Calculated properties

[r2SCAN meta-GGA] GaIn2As3 [I-4m2, No. 119]: shear modulus μ = 33 GPa, Young's modulus E = 84 GPa
[r2SCAN meta-GGA] WTi7Lu15LiO40 [P1, No. 1]: shear modulus μ = 52 GPa, Young's modulus E = 137 GPa
[r2SCAN meta-GGA] Ta2HfC [R-3m, No. 166]: shear modulus μ = 68 GPa, Young's modulus E = 183 GPa
[r2SCAN meta-GGA] MoCuSBr [P63/m, No. 176]: shear modulus μ = 12 GPa, Young's modulus E = 31 GPa
[r2SCAN+rVV10] PtPdS2 [P42/m, No. 84]: shear modulus μ = 44 GPa, Young's modulus E = 121 GPa
[r2SCAN meta-GGA] Ni4CaB [P6/mmm, No. 191]: shear modulus μ = 66 GPa, Young's modulus E = 174 GPa
[r2SCAN meta-GGA] Zn4ZrMg [F-43m, No. 216]: shear modulus μ = 32.4 GPa, Young's modulus E = 87.2 GPa
[r2SCAN meta-GGA] Ru2WSc [Fm-3m, No. 225]: shear modulus μ = 84 GPa, Young's modulus E = 225 GPa
[r2SCAN meta-GGA] Al2S3 [C2/m, No. 12]: shear modulus μ = 46 GPa, Young's modulus E = 116 GPa
[r2SCAN meta-GGA] ScBaO2 [P4/nmm, No. 129]: shear modulus μ = 23 GPa, Young's modulus E = 54 GPa
[r2SCAN+rVV10] Ga2Os [Fddd, No. 70]: shear modulus μ = 112 GPa, Young's modulus E = 284 GPa
[r2SCAN meta-GGA] wolframite-type TaScO4 [P2/c, No. 13]: shear modulus μ = 79 GPa, Young's modulus E = 209 GPa
[GGA-PBEsol] Mn2Rh2Sb [P4/nmm]: shear modulus μ = 50 GPa, Young's modulus E = 132 GPa
[r2SCAN meta-GGA] WAl2O6 [P42/mnm, No. 136]: shear modulus μ = 144 GPa, Young's modulus E = 361 GPa
[r2SCAN meta-GGA] ordered Ta7Te5.5Se7.5 [R3, No. 146]: shear modulus μ = 37 GPa, Young's modulus E = 90 GPa
[r2SCAN+U] Ir4Cu4BiBa7O24 [P-1, No. 2]: shear modulus μ = 51 GPa, Young's modulus E = 134 GPa
[r2SCAN meta-GGA] PdSn2 [I4/mcm]: shear modulus μ = 30 GPa, Young's modulus E = 82 GPa
[r2SCAN+rVV10] Sr3Bi4O9 [P21/m]: shear modulus μ = 29 GPa, Young's modulus E = 74 GPa
[r2SCAN+rVV10] CaTeO3 [Pca21, No. 29]: shear modulus μ = 17 GPa, Young's modulus E = 42 GPa
[r2SCAN meta-GGA] NbTaSi [Pnma, No. 62]: shear modulus μ = 117 GPa, Young's modulus E = 296 GPa
[r2SCAN+rVV10] ordered Ba0.2Sr0.8O [R-3m, No. 166]: shear modulus μ = 53 GPa, Young's modulus E = 135 GPa
[r2SCAN meta-GGA] InAl4N5 [I-4]: shear modulus μ = 112 GPa, Young's modulus E = 283 GPa
[r2SCAN meta-GGA] TcP [Pnma]: shear modulus μ = 117 GPa, Young's modulus E = 301 GPa
[r2SCAN meta-GGA] Be2Si2C3 [I-4m2, No. 119]: shear modulus μ = 218 GPa, Young's modulus E = 493 GPa